[r2SCAN molecular dynamics] chlorine-modified silicon (100) (starting surface: clean, p(2×2) asymmetric dimers, amount added: 10.2 atoms/nm²), recoil ejection of SiCl3 from the surface, COM kick to SiCl₃ along the outward normal, E_recoil = 3.347 eV, 1 Si-Si bond to slab, group's Si at depth 1.03 Å from topmost atom, A_cell = 1.18 nm², T = 0 K, one run: force pulling the SiCl3 back (at 23.68 fs) = 1.83 eV/Å, force pulling the SiCl3 back (at 55.48 fs) = 2.02 eV/Å, force pulling the SiCl3 back (at 91.25 fs) = 1.74 eV/Å, force pulling the SiCl3 back (at 158.82 fs) = 0.33 eV/Å